Calculated properties

[PBEsol] Cs2Li2TiTe4 in P2: average electron effective mass = 1.67 mₑ
[r2SCAN+D3(BJ)] ZrSn3S7Se in Pm, sheet, 2 layers: average electron effective mass = 0.37 mₑ
[r2SCAN+D3(BJ)] rhombohedral ZnYPS in R-3m, rhombohedral: average electron effective mass = 0.38 mₑ
[LDA] monoclinic CsAsH₂ in Cm, monoclinic: average electron effective mass = 0.38 mₑ
[PBEsol] tetragonal Tl₂FrCl₃ in I4/mmm, tetragonal: average electron effective mass = 0.52 mₑ
[r2SCAN+rVV10] monoclinic AuCaSrP in Cm, monoclinic (remark: doubtful): average electron effective mass = 0.46 mₑ
[HSE06] trigonal AgPt₂Se₃ in P-3m1, trigonal: average electron effective mass = 0.24 mₑ
[SCAN+rVV10] rhombohedral KClF₂ in R-3m, rhombohedral: average electron effective mass = 1.17 mₑ
[SOGGA] LaNiO6I in P312: average electron effective mass = 2.14 mₑ
[HSE06+D3] trigonal BiSeBr in P3m1, trigonal, two-dimensional structure, number of layers: 2: average electron effective mass = 0.25 mₑ
[MS1] monoclinic HgCd₂Mg₂SeTe₄ in Cm, monoclinic: average electron effective mass = 0.12 mₑ
[r²SCAN] triclinic GaAl₃S₂Se₄ in P1, triclinic: average electron effective mass = 0.28 mₑ
[HSE06] tetragonal SnZnCu₂S₄ in I-42m, tetragonal: average electron effective mass = 0.18 mₑ
[r²SCAN] trigonal Cd₆Se₅Te in P31m, trigonal: average electron effective mass = 0.10 mₑ
[r²SCAN] monoclinic Si₃Ge₂Sn in Cm, monoclinic: average electron effective mass = 0.22 mₑ
[PBEsol] VGe3O8 in Immm (remark: doubtful): average electron effective mass = 3.73 mₑ